DFT results

1. Sr3Zn4Sn4 (space group Immm, No. 71): r²SCAN width of hyperbolic range 0.05 eV, mean interband ε2 from 800 to 2500 nm 24